First-principles data

r²SCAN predicts that Zr4Fe2Ga5 (P2/m) has an iron site moment of 2.05 Bohr magnetons.
r²SCAN predicts that LiLaNp2O8 (lithium lanthanum neptunium oxide) (Cmmm) has a CBM effective mass of 6.20 m_0.
r²SCAN predicts that ZrTaP (Pnma) (remark: metallic, and in good metals electrons carry most of the heat) has a B/G ratio of 1.73, a longitudinal sound velocity of 5.83 km s⁻¹, a transverse wave speed c_T of 3.33 km s⁻¹, a mean sound speed of 3.70 km s⁻¹, a T_Debye of 429 K and a minimum lattice thermal conductivity κ_min of 1.1 W/(m K).
HSE gives Li2MnS2 (lithium manganese sulfide) (Ibam) a calculated VBM–CBM gap of 3.7 eV.